DFT results

formula  space group  system  method  remark  result
ScInSiGeO7  P1  neutral O vacancy defect (site 6 of 7), cell size N_atoms = 33  GGA-PBE  -  mean outward displacement of first-shell atoms from the defect site -0.081 angstrom; maximum change in position of a host atom 0.576 angstrom
LaCoNi4  Cmmm  -  MACE-MPA-0 (machine-learned potential)  doubtful: the cell and its end members may not have kept one structure  enthalpy of mixing ΔH_mix from the P6/mmm end members LaNi5 and LaCo5 9.859 meV/atom